Crystal  Symmetry  Method  Result
Hf1 Zr5  Cmmm, No. 65  DFT-r2SCAN  Hf–Zr nearest-neighbor distance 3.18 Å; Zr–Zr nearest-neighbor distance 3.18 Å
H1 Mg2 Na1 O7 Se2  Pnma, No. 62  DFT-r2SCAN  H–O nearest-neighbor distance 0.96 Å; Se–O nearest-neighbor distance 1.69 Å; Mg–O nearest-neighbor distance 2.03 Å; Na–O nearest-neighbor distance 2.29 Å
Tl3Cd2Cl7  Pbam  r²SCAN+rVV10  Cd–Cl nearest-neighbor distance 2.49 Å; Tl–Cl nearest-neighbor distance 3.11 Å
Ce1 N3 Tb2  P-3m1, No. 164  DFT-r2SCAN  Tb–N nearest-neighbor distance 2.46 Å; Ce–N nearest-neighbor distance 2.50 Å